Calculated properties

[DFT-PBEsol] calcium carbonate (CaCO3) (P-1), (001) face, 6.2 Å film: surface energy γ = 0.35 J/m2 [expt.: CaCO3 (R-3c): surface energy 0.23 J/m² (single crystal, 298 K)]
[r2SCAN+rVV10] barium aluminate (BaAl2O4) (P6_322), Pb substitutional on Al (Pb_Al), 25% Pb: total magnetization of the cell = 1 μB, max. atomic spin moment m_s = 0.215 μB
[SevenNet-l3i5 (machine-learned potential)] Fe2Co3Sb4 (Cm): formation energy = -0.09 eV atom⁻¹
[r2SCAN+D3(BJ)] ZrSnS2Te2 (P-3m1), neutral S monovacancy (V_S), 24-atom cell: N(E) within ~0.4 eV of E_F = 0.468 states/eV per atom
[DFT-PBEsol] Sc2Si3 (Fdd2), Zr substitutional on Sc (Zr_Sc), 1 in 12: N(E) within ~0.4 eV of E_F = 0.377 states/eV per atom
[PET-OMat-S (machine-learned potential)] Mg6RhAg (I4/mmm), neutral Rh monovacancy (V_Rh), 72-atom cell, from the pure elements: E_form = 1.50 eV
[r2SCAN+rVV10] SnGeSe3 (P2_1/c), 2D form, 1 layer: computed band-gap energy = 1.71 eV
[DFT-HSE06] Al4CO4 (Cmc21), H substituting for O (site 2 of 3), 1 in 16: computed largest spacing between adjacent energy levels near the Fermi level = 4.277 eV, computed highest occupied to lowest unoccupied eigenvalue gap = 0.581 eV, total magnetization of the cell = 1 μB, max. atomic spin moment m_s = 0.069 μB
[DFT-PBEsol] ordered Zr0.2Ti0.8(100) (I4/m), 13.1 Å film: surface energy γ = 1.87 J/m2
[r2SCAN+rVV10] Heusler HfCo2Al: N(E) within ~0.4 eV of E_F = 0.352 states/eV per atom, spin polarization around the Fermi energy = 75.45 %, max. atomic spin moment m_s = 0.762 μB
[DFT-HSE06] copper aluminum diselenide (CuAlSe2) (P4_2/m), (101) face, 12.5 Å film: surface energy γ = 0.35 J/m2
[DFT-PBEsol] La4GeSb (P2_1/m) (remark: doubtful: it relaxed to a cell whose proportions differ from the given one's by over 8%): volume per atom = 30.7 A^3/atom
[DFT-PBEsol] BaRuIrAs2, (100)-oriented film, about 8 Å thick, with Rh for the outermost Ru: vacuum work function = 4.02 eV
[DFT-r2SCAN] beta-B3Si, Pd substitutional on B (Pd_B) (site 2 of 4), 1 in 24: ΔE_sub = 4.19 eV
[HSEsol+SOC] radium oxide (RaO), (11-20)-oriented film, about 12 Å thick, with Ba for the outermost Ra: computed band-gap energy = 2.10 eV
[HSE12s] Pb4SnSe2Te3 (Imm2): computed band-gap energy = 0.63 eV